First-principles data

We ran DFT (PBEsol) on W3VGeSi7 in P4mm and found that its elastic constant C33 is 495.5 GPa, its elastic constant C44 is 204.3 GPa, its Poisson's ratio (Hill average) is 0.172, its longitudinal speed of sound in a polycrystal is 7.081 km/s, its transverse speed of sound in a polycrystal is 4.455 km/s and its elastic Debye temperature is 615.5 K.
When tetragonal BeCd3Se4 in I-42m, no. 121 is calculated with DFT (r2SCAN), the hole mass (harmonic mean over directions) is 0.305 m_e.
We ran DFT-LDA on rhombohedral BaYTe2 in R-3m, no. 166 and found that its density of states within about 0.2 eV of the Fermi level is 0.438 states/eV per atom and its mean Fermi velocity is 5.924 10⁵ m/s.
When In6Bi3Pt in Cm is calculated with hybrid DFT (HSE06), the volume is 28.8 Å³/atom.
We ran DFT (r2SCAN) on tetragonal Ir5Pt in P4/mmm, no. 123 and found that its resistivity from phonons at 300 K (in the basal plane) is 7.141 μΩ cm, its resistivity from phonons at 300 K (along c) is 9.101 μΩ cm, its electron-phonon coupling constant λ is 0.467 and its electrons' mean free path at 300 K is 6.444 nm.
When tetragonal YAlV2O8 in I-4, no. 82 is calculated with DFT (PBEsol), the lowest optical phonon at the zone centre (negative if imaginary) is -151.1 cm⁻¹, the mean electronic relative permittivity is 5.639, the long-wavelength refractive index (mean over directions) is 2.375 and the birefringence (extraordinary less ordinary index) is -0.144.
When trigonal BaMgCu2V2O8 in P-3, no. 147 is calculated with PET-OMAD-S (machine-learned potential), the bulk modulus is 108 GPa.
When monoclinic Sr2ZnAsSb in P21/m, no. 11 is calculated with DFT (PBEsol), the shear modulus (Hill average) is 17.13 GPa, the Young's modulus (Hill average) is 43.92 GPa, the highest zone-centre vibration of the computed cell is 265.5 cm⁻¹, the Poisson's ratio (Hill average) is 0.282, the longitudinal speed of sound in a polycrystal is 3.413 km/s and the transverse speed of sound in a polycrystal is 1.880 km/s.